First-principles data

Compound  Symmetry  Case  lab value  Method  Calculated Eg [eV]
Hf2ZrVN4  #187  in the unit cell of Hf2ZrTiN4  -  AM05  0.00
TaPt  Pmma  +2% uniaxial strain along [001], other dimensions held  unstrained TaPt (phase not stated): band gap 0 eV (a metal, no gap)  HSE  0.00
HgZn3Te4  #160  -  -  PBE0-1/3  2.37
In3NAsSb  Cm  -  -  LDA  0.00
ScAl5N6  #156  -  -  r2SCANh  4.12
Tl2SnPbTe3  #8  -  -  optB88-vdW  0.53
KLiO  #64  sheared by +2.25% between the [100] and [010] axes  -  DD-RSH-CAM  6.20
AlB7N8  #156  -  -  mBJ  4.71